Calculated properties

Crystal	System	Method	Remark	ΔrG(25 °C) [kJ mol⁻¹]
conversion of NH3 and Si(OH)(NHSiH3)3 to SiH3(NH2) and Si(OH)(NH2)(NHSiH3)2 in an aqueous medium	undissociated molecules at 1 mol/L in pure water, no explicit solvent	r²SCAN-D4/SMD//B3LYP-D4	checked against only a few measurements	10.1